Computed values

formula	symmetry	theory	V/N [Å³ per atom]
NaAuSe	Cmme, No. 67	DFT (PBEsol)	25.8
OsTlBr6	R-3m, No. 166	DFT (r2SCAN)	32.2